crystal & symmetry & system & method & remark & result \\
\hline
monoclinic hafnium oxide & - & vacancy–vacancy complex (V$_\text{O}$–V$_\text{Hf}$), on O bonded to 3 Hf at 2.08 Å on average, magnetization 0 μB per cell at charge 0 and 1 μB per cell at charge -1, not the lowest-energy form at charge 0 & DFT (r2SCAN) & one charge is never the lowest (negative U); the carrier changes its orbital on the way; one vibration describes it poorly; from an extrapolated curve; such barriers missed their lab check, and real ones can be far lower & classical e⁻ capture barrier (CCD curve crossing, q$_{initial}$ = 0) 0.05 eV; activation barrier for capture of an electron at charge 0, Marcus model 0.00 eV \\
gallium arsenide & - & interstitial tungsten, net spin moment: 1 μB for charge +1, 0 μB for charge 0 & DD-r²SCAN & such barriers missed their lab check, and real ones can be far lower & classical e⁻ capture barrier (CCD curve crossing, q$_{initial}$ = +1) 0.14 eV; activation barrier for capture of an electron at charge +1, Marcus model 0.09 eV; Marcus barrier height for hole trapping at the defect with charge 0 0.79 eV \\
wurtzite AlN & P63mc & As on Al's site, net spin 0 μB at charge +2 and 1 μB at charge +1 & hybrid DFT (HSE06) & one charge is never the lowest (negative U); from an extrapolated curve; such barriers missed their lab check, and real ones can be far lower & classical e⁻ capture barrier (CCD curve crossing, q$_{initial}$ = +2) 0.19 eV \\
monoclinic ZrO2 & P21/c & Be on Zr's site, net spin 0 μB at charge 0 and 1 μB at charge -1, in a metastable form at charge -1 & DD-r²SCAN & it has rearranged away from the named sites; the same atoms are lower as another defect; one charge is never the lowest (negative U); one vibration describes it poorly; the host also self-traps holes; such barriers missed their lab check, and real ones can be far lower & classical hole capture barrier at charge -1 from the configuration coordinate diagram 0.63 eV \\
ordered Hf$_{0.5}$Zr$_{0.5}$O$_2$ & Pc, monoclinic & vacancy–vacancy complex (V$_\text{Zr}$–V$_\text{O}$), 2Hf+2Zr-coordinated O site (mean 2.19 Å), net spin polarization 0 μB in the +2 charge state and 1 μB in the +1 charge state, +1 state taken in its metastable configuration & DFT (r2SCAN) & a lower electronic state was found; one vibration describes it poorly; the carrier changes its orbital on the way; from an extrapolated curve; such barriers missed their lab check, and real ones can be far lower & classical e⁻ capture barrier (CCD curve crossing, q$_{initial}$ = +2) 0.00 eV \\
diamond-cubic Ge & Fd-3m & C on Ge's site next to P on Ge's site, net spin 0 μB at charge +1 and 1 μB at charge 0 & DFT (r2SCAN) & a lower electronic state was found; the pair isn't bound at some charges; one vibration describes it poorly; from an extrapolated curve; such barriers missed their lab check, and real ones can be far lower & classical e⁻ capture barrier (CCD curve crossing, q$_{initial}$ = +1) 0.08 eV; activation barrier for capture of an electron at charge +1, Marcus model 0.03 eV; Marcus barrier height for hole trapping at the defect with charge 0 0.05 eV \\
wurtzite ZnO & P63mc & Os on Zn's site, net spin 2 μB at charge +2 and 3 μB at charge +1, in a metastable form at charge +2 & DFT (r2SCAN) & a lower electronic state was found; the spin is unsure; such barriers missed their lab check, and real ones can be far lower & classical hole capture barrier at charge +1 from the configuration coordinate diagram 0.02 eV \\
beta-silicon nitride & P6$_3$/m, hexagonal & vacancy–boron complex (V$_\text{N}$–B$_\text{Si}$), N site with Si coordination number 3 and average bond distance 1.73 Å, supercell moment 0 μB for charge +2, 1 μB for charge +1 & DFT (r2SCAN) & one charge is never the lowest (negative U); the carrier changes its orbital on the way; from an extrapolated curve; such barriers missed their lab check, and real ones can be far lower & classical e⁻ capture barrier (CCD curve crossing, q$_{initial}$ = +2) 0.57 eV \\
θ-alumina & C2/m, monoclinic & magnesium atom occupying an aluminum lattice site, Al site with O coordination number 6 and average bond distance 1.93 Å, supercell moment 2 μB for charge +1, 1 μB for charge 0 & HISS & from an extrapolated curve; such barriers missed their lab check, and real ones can be far lower & classical hole capture barrier at charge 0 from the configuration coordinate diagram 0.09 eV; Marcus barrier height for hole trapping at the defect with charge 0 0.09 eV \\
4H-silicon carbide & P6$_3$mc, hexagonal & vanadium atom occupying a silicon lattice site neighboring a chlorine atom occupying a carbon lattice site, on the quasi-cubic site of C and the quasi-cubic site of Si, net spin 3 μB at charge +1 and 2 μB at charge 0 & DD-r²SCAN & the spin is unsure; from an extrapolated curve; such barriers missed their lab check, and real ones can be far lower & classical e⁻ capture barrier (CCD curve crossing, q$_{initial}$ = +1) 0.12 eV; classical hole capture barrier at charge 0 from the configuration coordinate diagram 2.46 eV \\
gallium nitride & - & nitrogen–scandium complex (N$_\text{i}$–Sc$_\text{Ga}$), net spin moment: 1 μB for charge +2, 2 μB for charge +1 & DFT (r2SCAN) & the carrier changes its orbital on the way; one charge would lose its carrier to a band; such barriers missed their lab check, and real ones can be far lower & classical hole capture barrier at charge +1 from the configuration coordinate diagram 0.33 eV \\
bixbyite indium oxide & - & vacancy–magnesium complex (V$_\text{In}$–Mg$_\text{In}$), first In site 6-coordinate by O, mean 2.18 Å, second In site 6-coordinate by O, mean 2.19 Å, spin-only moments 3 μB (charge +1) and 2 μB (charge 0) & DFT (r2SCAN) & the same atoms are lower as another defect; from an extrapolated curve; such barriers missed their lab check, and real ones can be far lower & classical e⁻ capture barrier (CCD curve crossing, q$_{initial}$ = +1) 0.70 eV \\
beta-gallium oxide & C2/m, monoclinic & vacancy–titanium complex (V$_\text{O}$–Ti$_\text{Ga}$), mean bond lengths 2.00 Å to the 6 O neighbours of the Ga site and 1.87 Å to the 3 Ga neighbours of the O site, net magnetization 0 μB at charge +1 and 1 μB at charge 0 & hybrid DFT (HSE06) & the pair isn't bound at some charges; the host also self-traps holes; such barriers missed their lab check, and real ones can be far lower & classical hole capture barrier at charge 0 from the configuration coordinate diagram 1.52 eV; Marcus barrier height for hole trapping at the defect with charge 0 1.08 eV \\
sinoite (disilicon dinitride oxide) & - & bismuth atom occupying a silicon lattice site, N↑ − N↓ equivalent to 1 μB at q = -2 and 0 μB at q = -3, higher-lying local minimum at q = -2 & DFT (r2SCAN) & it has rearranged away from the named sites; one charge is never the lowest (negative U); the same atoms are lower as another defect; one vibration describes it poorly; such barriers missed their lab check, and real ones can be far lower & classical e⁻ capture barrier (CCD curve crossing, q$_{initial}$ = -2) 0.43 eV; activation barrier for capture of an electron at charge -2, Marcus model 0.04 eV; Marcus barrier height for hole trapping at the defect with charge -3 1.78 eV \\
α-quartz SiO2 & P3221 & Zr on Si's site next to interstitial O, net spin 1 μB at charge -1 and 0 μB at charge -2, in a metastable form at charge -2 & DFT (r2SCAN) & the carrier changes its orbital on the way; one vibration describes it poorly; such barriers missed their lab check, and real ones can be far lower & classical e⁻ capture barrier (CCD curve crossing, q$_{initial}$ = -1) 0.30 eV; activation barrier for capture of an electron at charge -1, Marcus model 0.10 eV \\
magnesium oxide & - & rhenium atom occupying a magnesium lattice site, net spin moment: 1 μB for charge 0, 0 μB for charge -1 & DD-r²SCAN & such barriers missed their lab check, and real ones can be far lower & classical e⁻ capture barrier (CCD curve crossing, q$_{initial}$ = 0) 0.08 eV; activation barrier for capture of an electron at charge 0, Marcus model 0.08 eV \\
IGZO & P2/m, monoclinic & oxygen–aluminum complex (O$_\text{i}$–Al$_\text{Zn}$), ordered cations, spin moment of 0 μB in the +1 charge state and 1 μB in the 0 charge state, with the +1 state in a metastable geometry & HISS & a lower electronic state was found; one charge is never the lowest (negative U); such barriers missed their lab check, and real ones can be far lower & classical hole capture barrier at charge 0 from the configuration coordinate diagram 0.05 eV \\
hafnium silicate & I4$_1$/amd, tetragonal & iron atom occupying a hafnium lattice site, net spin moment: 6 μB for charge 0, 5 μB for charge -1 & DD-r²SCAN & the spin is unsure; from an extrapolated curve; such barriers missed their lab check, and real ones can be far lower & classical hole capture barrier at charge -1 from the configuration coordinate diagram 0.00 eV; Marcus barrier height for hole trapping at the defect with charge -1 0.00 eV \\
A-lanthanum oxide & - & antimony atom occupying a lanthanum lattice site, N↑ − N↓ equivalent to 0 μB at q = +2 and 1 μB at q = +1, higher-lying local minimum at q = +1 & hybrid DFT (HSE06) & one charge is never the lowest (negative U); one vibration describes it poorly; the host also self-traps holes; such barriers missed their lab check, and real ones can be far lower & classical hole capture barrier at charge +1 from the configuration coordinate diagram 0.27 eV; Marcus barrier height for hole trapping at the defect with charge +1 0.22 eV \\
diamond cubic Si & Fd-3m & Al on Si's site next to Al on Si's site, net spin 1 μB at charge -1 and 0 μB at charge -2 & hybrid DFT (HSE06) & the pair isn't bound at some charges; from an extrapolated curve; such barriers missed their lab check, and real ones can be far lower & classical hole capture barrier at charge -2 from the configuration coordinate diagram 1.79 eV \\
zircon (ZrSiO$_4$) & - & lanthanum atom occupying a zirconium lattice site, net spin moment: 1 μB for charge 0, 0 μB for charge -1 & DD-r²SCAN & the carrier changes its orbital on the way; from an extrapolated curve; such barriers missed their lab check, and real ones can be far lower & classical hole capture barrier at charge -1 from the configuration coordinate diagram 0.02 eV \\
cubic boron nitride & - & zinc atom occupying a boron lattice site, net spin moment: 1 μB for charge 0, 0 μB for charge -1 & hybrid DFT (HSE06) & from an extrapolated curve; such barriers missed their lab check, and real ones can be far lower & classical hole capture barrier at charge -1 from the configuration coordinate diagram 0.24 eV \\
cubic yttrium oxide & - & bismuth atom occupying an yttrium lattice site, on Y bonded to 6 O at 2.28 Å on average, magnetization 1 μB per cell at charge -1 and 0 μB per cell at charge -2, not the lowest-energy form at charge -1 & DFT (r2SCAN) & one charge is never the lowest (negative U); such barriers missed their lab check, and real ones can be far lower & classical e⁻ capture barrier (CCD curve crossing, q$_{initial}$ = -1) 0.01 eV; activation barrier for capture of an electron at charge -1, Marcus model 0.01 eV \\
anatase titanium dioxide & I4$_1$/amd, tetragonal & titanium monovacancy, net spin moment: 1 μB for charge -3, 0 μB for charge -4 & hybrid DFT (HSE06) & one charge is never the lowest (negative U); such barriers missed their lab check, and real ones can be far lower & classical e⁻ capture barrier (CCD curve crossing, q$_{initial}$ = -3) 0.12 eV \\